Calculated properties

According to r2SCAN+rVV10, the band of the torsion of OH bonded to Hf (mixed with the skeletal bend at Hf bonded to Cl and four O; the lower in wavenumber of 2 such; one mode per cell) at the reacting site before the step O-HfCl(OH)2* + H2O → O-Hf(OH)3* + HCl (earlier: HfCl4 binds at O-H and loses Cl as HCl, then H2O replaces the grafted group's Cl with OH, releasing HCl (twice)) on α-cristobalite SiO2(101) surface with 4.9 single silanol groups per nm² (1.6 nm² cell) (remark: not checked against measurements; less sure, as it couples to atoms that were held) has an infrared band strength per cell for out-of-plane polarisation of 44 km/mol.